First-principles data

transition-state theory on HSE06-D3(BJ)//r2SCAN+rVV10 gives the reaction O-H* + HfCl4 → O-HfCl3* + HCl at a full inhibitor layer of pinacolborane (bound by HBpin + H* → BC6H12O2* + H2; 3.3 per nm²) on amorphous HfO2 with 6.7 OH/nm² (at a gas pressure of 10 Pa, in a 1.19 nm² simulation cell) (remark: not checked against measurements; from a constrained structure, not a true saddle; one patch of a glass that a learned potential made; the true top may be higher; with estimated vibrations) a log10 of the surface reaction rate constant relative to the adsorbed state, k in s⁻¹, T = 250 °C of -6.6.
transition-state theory on rev-vdW-DF2//r2SCAN+rVV10 gives methoxo(methyl)bis(methylcyclopentadienyl)hafnium adsorbed on (0001) surface of ruthenium with all fcc hollow sites occupied by hydrogen atoms (1.01 nm² periodic slab model) (remark: not checked against measurements; another reaction may be faster; crowded by its periodic images) an Arrhenius activation energy for molecular desorption (250 °C) of 0.65 eV, a common logarithm of k_des in s⁻¹ for the molecularly adsorbed species leaving intact at 150 °C of 10.8 and a common logarithm of k_des in s⁻¹ for the molecularly adsorbed species leaving intact at 250 °C of 12.3.
r2SCAN+rVV10 gives the reaction O-H* + Hf(OiPr)4 → O-Hf(OiPr)3* + iPrOH (Hf(OiPr)4 = tetraisopropoxohafnium) on TiN(111) capped by 1 ML O in the next-layer N positions, with one in three O bearing H (1.62 nm² periodic slab model) a Bader charge of the reacting H atom at the transition state of 0.65 e and a Bader charge of the reacting Hf atom at the transition state of 2.69 e.
optB88-vdW//r2SCAN+rVV10 predicts that the reaction [C6H5N]H* + MoO2(acac)2 → [C6H5N]MoO2(acac)* + Hacac (MoO2(acac)2 = bis(acetylacetonato)dioxomolybdenum) at a full inhibitor layer of aniline (bound by aniline + OH* → C6H6N* + H2O; 4.5 per nm²), less one molecule per cell, on amorphous Al2O3 with 7.2 OH/nm² (1.11 nm² periodic slab model) (remark: not checked against measurements; one patch of a glass that a learned potential made; the slab has a lower form) has an energy of the transition state with respect to the separated reactants of 0.48 eV, a ΔE_rxn (separated reactants → adsorbed products) of -0.77 eV and an E(separated products) − E(separated reactants) of -0.10 eV.
optB88-vdW//r2SCAN+rVV10 gives the reaction O-H* + Co(iPr-amd)2 → O-Co(iPr-amd)* + HiPr-amd (Co(iPr-amd)2 = bis(N,N'-diisopropylacetamidinato)cobalt) on amorphous SiO2 with 4.1 OH/nm² (1.45 nm² periodic slab model) (remark: not checked against measurements; one patch of a glass that a learned potential made; the slab has a lower form) a net reaction energy with reactants and products at infinite separation and the surface annealed of -0.57 eV.
transition-state theory on r2SCAN+rVV10 gives the reaction Si2Cl6 → Si(SiCl3)Cl2* + Cl* at a full inhibitor layer of aniline (bound by aniline → C6H6N* + ½ H2; 5.4 per nm²), less one molecule per cell, on pristine Cu(111) (at a gas pressure of 10 Pa, in a 1.48 nm² simulation cell) (remark: not checked against measurements; with estimated vibrations) an Arrhenius activation energy referenced to the adsorbed state at 400 °C of 1.88 eV, a log10 of the pre-exponential factor for the reaction from the adsorbed state in s⁻¹ at 400 °C of 13.0, a log10 of the surface reaction rate constant relative to the adsorbed state, k in s⁻¹, T = 400 °C of -1.0, a log10 kr (reverse reaction, kr in s⁻¹) at 400 °C of -2.2 and a log10(r_fwd / s⁻¹) per site at 400 °C, reverse reaction neglected of -11.6.
transition-state theory on optB88-vdW//r2SCAN+rVV10 predicts that tricarbonyl(trimethylenemethane)ruthenium adsorbed on a full inhibitor layer of butanethiol (bound by BuSH → C4H9S* + ½ H2; 6.1 per nm²), less one molecule per cell, on pristine W(110) (at a gas pressure of 10 Pa, in a 1.48 nm² simulation cell) (remark: not checked against measurements; the reference layer relaxed to a lower form; with estimated vibrations) has a log₁₀ of the equilibrium fractional surface coverage of the undissociated molecule at 250 °C, reactions excluded of -7.3.
rev-vdW-DF2//r2SCAN+rVV10 gives the reaction O-H* + Hf(NMe2)4 → O-Hf(NMe2)3* + HNMe2 (with further changes of bonds; Hf(NMe2)4 = tetrakis(dimethylamido)hafnium) on GaN(0001) fully covered by OH and H2O in a 3:1 ratio, one per top Ga site (1.05 nm² periodic slab model) (remark: r2SCAN+rVV10 missed its lab check on barriers; a lower path may exist; a lower, reacted state exists; the polar slab has an unscreened field; the slab has a lower form) an activation energy from the adsorbed state of 0.29 eV.
transition-state theory on optB88-vdW//r2SCAN+rVV10 (no better than guessing on published processes) gives the initial uptake of bis(1-dimethylamino-2-propoxo)copper with no inhibitor on bare TiN(100) surface versus an amorphous SiO2 surface with 4.1 OH per nm² (p_precursor = 10 Pa) (remark: r2SCAN+rVV10 missed its lab check on sticking probabilities; first steps on ideal surfaces, not a film's selectivity; one patch of a glass that a learned potential made; the slab has a lower form; this approach missed its lab check on selectivity; uptake on TiN(100) may be too high) a log₁₀ of the uptake selectivity ratio, TiN(100) over SiO2, at 150 °C of 0.0, a log₁₀ of the uptake selectivity ratio, TiN(100) over SiO2, at 250 °C of 0.0 and a log₁₀ of the uptake selectivity ratio, TiN(100) over SiO2, at 350 °C of 0.0.
transition-state theory on optB88-vdW//r2SCAN+rVV10 gives tris(tert-butoxy)(hydroxy)silane adsorbed on a full inhibitor layer of butanethiol (bound by BuSH → C4H9S* + ½ H2; 5.9 per nm²) on pristine Mo(110) (1.54 nm² periodic slab model) (remark: not checked against measurements; with estimated vibrations) a common logarithm of k_des in s⁻¹ for the molecularly adsorbed species leaving intact at 150 °C of 10.4 and a common logarithm of k_des in s⁻¹ for the molecularly adsorbed species leaving intact at 250 °C of 12.2.
r2SCAN+rVV10 predicts that the reaction Hf(MeCp)2Me(OMe) → Hf(MeCp)2(OMe)* + Me* (with one of the surface's OH pulled off it and onto the Hf in the product's settled form, so that the unit has no bond to the surface; Hf(MeCp)2Me(OMe) = methoxo(methyl)bis(methylcyclopentadienyl)hafnium) on amorphous InGaZnO4 with 6.9 OH/nm² (1.16 nm² periodic slab model) (remark: not checked against measurements; a product has no bond to the surface, and might desorb; one patch of a glass that a learned potential made; the slab has a lower form) has a reaction energy from the separated reactants to the adsorbed products, with the surface annealed of -2.46 eV.
r2SCAN+rVV10 predicts that the reaction O-[C6H11]* + HfCl4 → O-HfCl3* + [C6H11]Cl* at a full inhibitor layer of 3-hexyne (bound by hexyne + H* → C6H11*; 2.8 per nm²), less one molecule per cell, on OH-terminated wz-CoO(0001), 5.7 bridge-bonded OH per nm², a model for cobalt's native oxide (1.40 nm² periodic slab model) (remark: an unconfirmed saddle) has an interatomic distance between the reacting carbon and chlorine atoms at the transition state of 1.84 Å, an interatomic distance between the reacting hafnium and oxygen atoms at the transition state of 1.93 Å, an interatomic distance between the reacting carbon and oxygen atoms at the transition state of 1.95 Å and an interatomic distance between the reacting hafnium and chlorine atoms at the transition state of 2.83 Å.
transition-state theory on optB88-vdW//r2SCAN+rVV10 predicts that H2 adsorbed on amorphous MoO3 with 4.1 OH per nm² (a model of molybdenum's native oxide), carrying the product of Ru(chd)(CO)3 → Ru(chd)(CO)2* + CO (1.46 nm² cell, gas at 10 Pa) (remark: not checked against measurements; one patch of a glass that a learned potential made; the precursor's own reaction is doubtful) has a log₁₀ of the equilibrium fractional surface coverage of the undissociated molecule at 250 °C, reactions excluded of -8.6.
optB88-vdW//r2SCAN+rVV10 gives the reaction N-H* + Mo(PhEt)2 → N-Mo(PhEt)(PhEt·H)* (Mo(PhEt)2 = bis(ethylbenzene)molybdenum) on non-crystalline Si3N4 with areal densities of 4.3 F and 4.3 NH per square nanometre (1.16 nm² periodic slab model) (remark: r2SCAN+rVV10 missed its lab check on barriers; a lower path may exist; a structure isn't fully relaxed; its edge-sharing tetrahedra may be unusually reactive; one patch of a glass that a learned potential made; the slab has a lower form) an energy of the transition state with respect to the separated reactants of 0.88 eV.
r2SCAN+rVV10 gives the reaction MoF5* + H2 → MoHF4* + HF on Cu2O(100) with 5.6 bridging OH per nm² (a model of copper's native oxide), carrying the product of O-H* + MoF6 → O-MoF5* + HF (1.43 nm² cell) (remark: the precursor's own reaction is doubtful; the saddle covers only part of the step) a Bader charge of the reacting Mo atom at the transition state of 2.71 e and a Bader charge of the reacting F atom at the transition state of -0.79 e.
rev-vdW-DF2//r2SCAN+rVV10 predicts that the reaction MoOCl3* + H2 → MoHCl3(OH)* on MoOCl4-reacted amorphous WO3 (4.1 OH/nm², tungsten native-oxide model), i.e. after O-H* + MoOCl4 → O-MoOCl3* + HCl (1.46 nm² periodic slab model) (remark: not checked against measurements; one patch of a glass that a learned potential made; the precursor's own reaction is doubtful) has an energy of the transition state with respect to the separated reactants of 1.99 eV and a ΔE_rxn (separated reactants → adsorbed products) of 0.68 eV.
rev-vdW-DF2//r2SCAN+rVV10 predicts that the reaction Ge-H* + PH2(tBu) → Ge-PH(tBu)* + H2 (PH2(tBu) = (tert-butyl)phosphine) on dimerized Ge(100)-(2×1) surface saturated with one H atom per dimer atom (1.28 nm² periodic slab model) (remark: r2SCAN+rVV10 missed its lab check on barriers) has an activation energy from the adsorbed state of 1.75 eV and an energy of the transition state with respect to the separated reactants of 1.44 eV.
rev-vdW-DF2//r2SCAN+rVV10 predicts that the reaction [C4H9S]* + Ru(tmm)(CO)3 → [C4H9S]Ru(tmm)(CO)2* + CO (Ru(tmm)(CO)3 = tricarbonyl(trimethylenemethane)ruthenium) at a full inhibitor layer of butanethiol (bound by BuSH + NH2* → C4H9S* + NH3; 3.4 per nm²) on (2×1)-reconstructed Si(100) with each dimer capped by one NH2 and one H (NH2 groups all on the same side of the row) (1.18 nm² periodic slab model) (remark: not checked against measurements) has a ΔE_rxn (separated reactants → adsorbed products) of 0.89 eV and an E(separated products) − E(separated reactants) of 0.90 eV.
transition-state theory on rev-vdW-DF2//r2SCAN+rVV10 gives the reaction aniline → C6H6N* + H* (by C-H scission) on CoSi2(111) (bare, Si-Co-Si termination) (at a gas pressure of 10 Pa, in a 1.10 nm² simulation cell) (remark: this method missed its lab check on sticking probabilities; assumes that the H is carried off) a log10(net TOF / s⁻¹) at 150 °C, without competing reactions of 0.6, a log10(net TOF / s⁻¹) at 250 °C, without competing reactions of 0.1, a log10(net TOF / s⁻¹) at 350 °C, without competing reactions of -0.1 and a log10(net TOF / s⁻¹) at 450 °C, without competing reactions of -0.3.
transition-state theory on optB88-vdW//r2SCAN+rVV10 predicts that H2 adsorbed on AlN(0001), with NH2 on three in four of the top Al atoms and NH3 on the rest, carrying the product of N-H* + RuCp2 → N-Ru(C5H5)* + CpH (1.00 nm² cell, gas at 10 Pa) (remark: not checked against measurements; the polar slab has an unscreened field; the reference surface relaxed to a lower form) has a log₁₀ of the equilibrium fractional surface coverage of the undissociated molecule at 250 °C, reactions excluded of -7.3.